First-principles data

When orthorhombic NbRuMo2 (Imm2) is calculated with GGA-PBEsol, the density of states N(E) averaged over approximately EF ± 0.2 eV is 0.963 states/eV per atom, the mean carrier speed at the Fermi energy is 3.900 10⁵ m/s, the Voigt–Reuss–Hill shear modulus is 107.2 GPa, the Young's modulus (Voigt–Reuss–Hill average) is 283.1 GPa, the Drude plasma energy ħω_p averaged over directions is 6.033 eV and the ⟨ρλ⟩ (orientational average) is 7.044 10⁻¹⁶ Ω m².

When monoclinic Pd4Si3Ge (Pm) is calculated with LDA (remark: doubtful: it includes the strain energy of another functional's geometry), the formation energy is -0.58 eV atom⁻¹.

When monoclinic Sr2Al2O5 (C2/m) is calculated with r²SCAN, the formation energy is -3.15 eV atom⁻¹.

When monoclinic Ba2SrPbS4 (P2/m) is calculated with RS-DDH+SOC, the calculated direct band gap is 3.154 eV.

When MgTiAu2 (P63/mmc) is calculated with r²SCAN, the formation energy is -0.42 eV atom⁻¹.

When orthorhombic NbTi (Cmmm) is calculated with r²SCAN, the mass per unit volume is 6.683 g/cm^3, the mean nearest-neighbor separation is 2.824 Å, the a-axis lattice constant is 3.270 Å, the b lattice parameter is 4.604 Å, the cell length c is 4.647 Å and the mean bond length between the Ti site and its 12 nearest neighbours is 2.978 Å.

We ran r²SCAN on monoclinic HfO2 (hafnium(IV) oxide) (C2/m) (remark: doubtful: two programs disagree under PBEsol) and found that its average linear CTE at 300 K is 1.062 10⁻⁶/K. When HfO2 (phase not stated) is measured, the linear thermal expansion coefficient is 6.5 10⁻⁶/K (298 to 573 K, typical insulator ceramic).

When hexagonal Ti2Cu2InGa (P-6m2) is calculated with SCAN (remark: doubtful: it includes the strain energy of another functional's geometry), the formation energy is -0.29 eV atom⁻¹.

When 3R-WS2 (R3m) (+1.2% biaxial strain in the (0001) plane) is calculated with rev-vdW-DF2, the elastic strain energy is 4.208 meV atom⁻¹ and the average in-plane stress (tensile positive) is 3.341 GPa.

When rhombohedral BiScO3 (bismuth scandium oxide) (R3c) is calculated with r²SCAN, the B0 is 95 GPa.

When Pb5ZnS3Se3 (R3) is calculated with TASK, the CBM effective mass is 0.61 m_0.

When hexagonal Ti2PtPdGa2 (P-6m2) is calculated with HSE, the density of states N(E) averaged over approximately EF ± 0.2 eV is 0.429 states/eV per atom.